## tetragonal Dy-Co-Ga compound DyCoGa$_5$ (space group P4/mmm, #123)
r2SCAN results
dysprosium 5d density of states at the Fermi energy per eV per dysprosium atom: 0.28
cobalt 3d density of states at the Fermi energy per eV per cobalt atom: 0.50
gallium 4s density of states at the Fermi energy per eV per gallium atom: 0.030
gallium 4p density of states at the Fermi energy per eV per gallium atom: 0.16

## hexagonal zirconium cobalt aluminum silicide Zr$_3$CoAl$_3$Si$_2$ (space group P$\bar{6}$2m, #189)
r2SCAN results
zirconium 4d density of states at the Fermi energy per eV per zirconium atom: 0.84
cobalt 3d density of states at the Fermi energy per eV per cobalt atom: 0.52
aluminum 3p density of states at the Fermi energy per eV per aluminum atom: 0.13
silicon 3p density of states at the Fermi energy per eV per silicon atom: 0.064

## orthorhombic Sc-Au-Al compound Sc$_2$AuAl$_3$ (space group Pmm2, #25)
r2SCAN results
scandium 3d density of states at the Fermi energy per eV per scandium atom: 1.02
gold 5d density of states at the Fermi energy per eV per gold atom: 0.11
aluminum 3p density of states at the Fermi energy per eV per aluminum atom: 0.27

## orthorhombic Mn-Pd compound Mn$_3$Pd$_5$ (space group Cmmm, #65)
r2SCAN results
manganese 3d density of states at the Fermi energy per eV per manganese atom: 0.15
palladium 4d density of states at the Fermi energy per eV per palladium atom: 0.17

## monoclinic La-Ru-Zn compound La$_4$RuZn$_2$ (space group C2/m, #12)
r2SCAN results
lanthanum 5d density of states at the Fermi energy per eV per lanthanum atom: 1.21
lanthanum 4f density of states at the Fermi energy per eV per lanthanum atom: 0.12
ruthenium 4d density of states at the Fermi energy per eV per ruthenium atom: 0.32
zinc 3d density of states at the Fermi energy per eV per zinc atom: 0.015

## Cu8Sn (space group I4/mmm)
r2SCAN results
copper 3d density of states at the Fermi energy per eV per copper atom: 0.094
tin 5s density of states at the Fermi energy per eV per tin atom: 0.089
tin 5p density of states at the Fermi energy per eV per tin atom: 0.47

## monoclinic niobium tin germanide Nb$_8$Sn$_2$Ge (space group C2/m, #12)
r2SCAN results
niobium 4d density of states at the Fermi energy per eV per niobium atom: 0.80
tin 5s density of states at the Fermi energy per eV per tin atom: 0.028
tin 5p density of states at the Fermi energy per eV per tin atom: 0.12
germanium 4s density of states at the Fermi energy per eV per germanium atom: 0.018
germanium 4p density of states at the Fermi energy per eV per germanium atom: 0.11

## CaPd2Bi2 (space group P21/m)
r2SCAN results
calcium 3d density of states at the Fermi energy per eV per calcium atom: 0.24
palladium 4d density of states at the Fermi energy per eV per palladium atom: 0.29
bismuth 6s density of states at the Fermi energy per eV per bismuth atom: 0.044
bismuth 6p density of states at the Fermi energy per eV per bismuth atom: 0.61

## monoclinic Rh-Pt compound Rh$_5$Pt$_7$ (space group C2/m, #12)
r2SCAN results
rhodium 4d density of states at the Fermi energy per eV per rhodium atom: 1.86
platinum 5d density of states at the Fermi energy per eV per platinum atom: 1.21

## tetragonal Nb-W-Mo compound NbW$_5$Mo$_4$ (space group P4/mmm, #123)
r2SCAN results
niobium 4d density of states at the Fermi energy per eV per niobium atom: 0.50
tungsten 5d density of states at the Fermi energy per eV per tungsten atom: 0.39
molybdenum 4d density of states at the Fermi energy per eV per molybdenum atom: 0.36

## hexagonal Lu-Ag-Pb compound LuAgPb (space group P$\bar{6}$2m, #189)
r2SCAN results
lutetium 5d density of states at the Fermi energy per eV per lutetium atom: 0.25
lutetium 4f density of states at the Fermi energy per eV per lutetium atom: 0.00
silver 4d density of states at the Fermi energy per eV per silver atom: 0.013
lead 6s density of states at the Fermi energy per eV per lead atom: 0.002
lead 6p density of states at the Fermi energy per eV per lead atom: 0.075

## monoclinic Ni$_6$O$_{24}$P$_7$ (space group P2$_1$/m, #11)
r2SCAN+U results
nickel 3d density of states at the Fermi energy per eV per nickel atom: 0.41
phosphorus 3p density of states at the Fermi energy per eV per phosphorus atom: 0.004
oxygen 2p density of states at the Fermi energy per eV per oxygen atom: 0.31

## orthorhombic Bi2ZnSr (space group No. 62)
r2SCAN+rVV10 results
strontium 4d density of states at the Fermi energy per eV per strontium atom: 0.12
zinc 3d density of states at the Fermi energy per eV per zinc atom: 0.001
bismuth 6s density of states at the Fermi energy per eV per bismuth atom: 0.003
bismuth 6p density of states at the Fermi energy per eV per bismuth atom: 0.10

## TaCo3 (space group I4/mmm)
r2SCAN results
tantalum 5d density of states at the Fermi energy per eV per tantalum atom: 0.25
cobalt 3d density of states at the Fermi energy per eV per cobalt atom: 0.45

## tetragonal strontium bismuth antimonide SrBi$_2$Sb (space group P4/mmm, #123)
r2SCAN+rVV10 results
strontium 4d density of states at the Fermi energy per eV per strontium atom: 0.23
bismuth 6s density of states at the Fermi energy per eV per bismuth atom: 0.035
bismuth 6p density of states at the Fermi energy per eV per bismuth atom: 0.47
antimony 5s density of states at the Fermi energy per eV per antimony atom: 0.045
antimony 5p density of states at the Fermi energy per eV per antimony atom: 0.49

## hexagonal CNb$_2$Si (space group P6$_3$/mmc, #194)
r2SCAN results
niobium 4d density of states at the Fermi energy per eV per niobium atom: 0.42
silicon 3p density of states at the Fermi energy per eV per silicon atom: 0.21
carbon 2p density of states at the Fermi energy per eV per carbon atom: 0.087

## tetragonal Ni-Pd-Zn compound NiPdZn$_2$ (space group P4/mmm, #123)
r2SCAN results
nickel 3d density of states at the Fermi energy per eV per nickel atom: 0.35
palladium 4d density of states at the Fermi energy per eV per palladium atom: 0.11
zinc 3d density of states at the Fermi energy per eV per zinc atom: 0.009

## orthorhombic Ca-Au-Al compound Ca$_2$Au$_4$Al$_5$ (space group Fmmm, #69)
r2SCAN results
calcium 3d density of states at the Fermi energy per eV per calcium atom: 0.26
gold 5d density of states at the Fermi energy per eV per gold atom: 0.064
aluminum 3p density of states at the Fermi energy per eV per aluminum atom: 0.32

## orthorhombic lithium barium uranium telluride LiBaUTe$_3$ (space group Cmcm, #63)
r2SCAN+rVV10 results
barium 5d density of states at the Fermi energy per eV per barium atom: 0.006
uranium 6d density of states at the Fermi energy per eV per uranium atom: 0.008
uranium 5f density of states at the Fermi energy per eV per uranium atom: 0.20
tellurium 5s density of states at the Fermi energy per eV per tellurium atom: 0.00
tellurium 5p density of states at the Fermi energy per eV per tellurium atom: 0.004

## monoclinic Ag-Au-Zn compound AgAuZn$_4$ (space group C2/m, #12)
r2SCAN results
silver 4d density of states at the Fermi energy per eV per silver atom: 0.026
gold 5d density of states at the Fermi energy per eV per gold atom: 0.045
zinc 3d density of states at the Fermi energy per eV per zinc atom: 0.005

## rhombohedral Sc-Cr-Re compound Sc$_2$CrRe$_3$ (space group R$\bar{3}$m, #166)
r2SCAN results
scandium 3d density of states at the Fermi energy per eV per scandium atom: 0.47
chromium 3d density of states at the Fermi energy per eV per chromium atom: 0.46
rhenium 5d density of states at the Fermi energy per eV per rhenium atom: 0.34

## tetragonal Ni-Pt compound NiPt$_5$ (space group P4/mmm, #123)
r2SCAN results
nickel 3d density of states at the Fermi energy per eV per nickel atom: 0.81
platinum 5d density of states at the Fermi energy per eV per platinum atom: 1.01

## monoclinic As$_3$P$_2$TeY$_6$ (space group C2/m, #12)
r2SCAN results
yttrium 4d density of states at the Fermi energy per eV per yttrium atom: 0.27
arsenic 4s density of states at the Fermi energy per eV per arsenic atom: 0.001
arsenic 4p density of states at the Fermi energy per eV per arsenic atom: 0.051
phosphorus 3p density of states at the Fermi energy per eV per phosphorus atom: 0.046
tellurium 5s density of states at the Fermi energy per eV per tellurium atom: 0.001
tellurium 5p density of states at the Fermi energy per eV per tellurium atom: 0.050

## tetragonal La-Y-Cu compound La$_2$YCu$_2$ (space group P4/mbm, #127)
r2SCAN results
lanthanum 5d density of states at the Fermi energy per eV per lanthanum atom: 1.27
lanthanum 4f density of states at the Fermi energy per eV per lanthanum atom: 0.13
yttrium 4d density of states at the Fermi energy per eV per yttrium atom: 1.03
copper 3d density of states at the Fermi energy per eV per copper atom: 0.078